First-principles data

1. (10-14) NiCl2 with one additional NiCl2 unit, reaction Ni* + 2 Cl* + 2 CH3OH(g) → Ni(OCH3)2(g) + 2 HCl(g) at the added Ni atom (originally bonded to 4 Cl), 1.44 nm² cell: r2SCAN+rVV10 (remark: this method missed its lab check on which materials etch) overall reaction energy per atom removed 2.88 eV
2. bulk MgCl2 (space group R-3m), etch reaction MgCl2(s) + 2 PF3(g) → MgCl2(PF3)2(g): rev-vdW-DF2//r2SCAN+rVV10 (remark: only r2SCAN+rVV10 has a lab check's verdict) overall reaction energy per atom removed 1.95 eV
3. F-terminated m-ZrO2(-111) (18.0 F nm⁻²), reaction Zr* + 4 F* + C2H6(g) → Zr vacancy + ZrF3(C2H5)(g) + HF(g) at a top Zr atom (originally bonded to 6 F; already out on the surface, 6.4 Å from its lattice site), in a rebuilt form of the surface, 1.33 nm² cell: RPBE//r2SCAN+rVV10 (remark: r2SCAN+rVV10 missed its lab check on which materials etch; the surface has many rebuilt forms, and lower ones may exist; the surface is metastable, as it has a lower form) overall reaction energy per atom removed 3.32 eV
4. (-111) face of β-ZrF4, reaction Zr* + 4 F* + 4 C2H6(g) → Zr vacancy + Zr(C2H5)4(g) + 4 HF(g) at a top Zr atom (originally bonded to 6 F), 1.80 nm² cell: r2SCAN+rVV10 (remark: this method missed its lab check on which materials etch) overall reaction energy per atom removed 13.04 eV
5. bulk ScF3 (space group Pm-3m), etch reaction ScF3(s) + CH3SH(g) → ScF2(SCH3)(g) + HF(g): ωB97M-V//r2SCAN+rVV10 (remark: only r2SCAN+rVV10 has a lab check's verdict) overall reaction energy per atom removed 4.75 eV
6. periodic bulk crystal of MnCl2 (space group R-3m), etch reaction MnCl2(s) + PEt3(g) → MnCl2(PEt3)(g): HSE06-D3(BJ)//r2SCAN+rVV10 (remark: only r2SCAN+rVV10 has a lab check's verdict) overall reaction energy per atom removed 1.10 eV
7. CuI(110), reaction Cu* + I* + CH4(g) → Cu vacancy + Cu(CH3)(g) + HI(g) at a top Cu atom (originally bonded to 3 I), 1.52 nm² cell: HSE06-D3(BJ)//r2SCAN+rVV10 (remark: r2SCAN+rVV10 missed its lab check on which materials etch; includes a rearrangement of the surface; the vacancy's form may be peculiar to r2SCAN+rVV10) overall reaction energy per atom removed 6.41 eV
8. CdF2 surface with (111) orientation, reaction Cd* + 2 F* + NH3(g) → Cd vacancy + CdF2(NH3)(g) at a top Cd atom (originally bonded to 7 F), 1.50 nm² cell: rev-vdW-DF2//r2SCAN+rVV10 (remark: not checked against measurements) overall reaction energy per atom removed 3.07 eV
9. periodic bulk crystal of ZnF2 (space group P42/mnm), etch reaction ZnF2(s) + 2 H2O(g) → Zn(OH)2(g) + 2 HF(g): RPBE//r2SCAN+rVV10 (remark: only r2SCAN+rVV10 has a lab check's verdict) overall reaction energy per atom removed 1.90 eV
10. periodic bulk crystal of AgCl (space group Fm-3m), etch reaction AgCl(s) + DME(g) → AgCl(DME)(g) (DME = 1,2-dimethoxyethane): r2SCAN+rVV10 overall reaction energy per atom removed 1.28 eV
11. SnF4 surface with (001) orientation, reaction Sn* + 4 F* + 4 SiI4(g) → Sn vacancy + SnI4(g) + 4 SiFI3(g) at a top Sn atom (originally bonded to 6 F), 1.65 nm² cell: RPBE//r2SCAN+rVV10 (remark: r2SCAN+rVV10 missed its lab check on which materials etch) overall reaction energy per atom removed -2.89 eV
12. periodic bulk crystal of Cu2O (space group Pn-3m), etch reaction 1/2 Cu2O(s) + HCl(g) + PMe3(g) → CuCl(PMe3)(g) + 0.5 H2O(g): RPBE//r2SCAN+rVV10 (remark: only r2SCAN+rVV10 has a lab check's verdict) overall reaction energy per atom removed -1.23 eV